ωB97M-V//ωB97X-D3(BJ) gives gaseous Ti(vinyl)(NMe2)3 (name: tris(dimethylamido)(vinyl)titanium) a Ti 3d share of the extra electron's orbital in the relaxed anion of 89 %, a C 2p share of the extra electron's orbital in the relaxed anion of 7 % and a root-mean-square radius of the extra electron's orbital in the relaxed anion of 1.3 Å.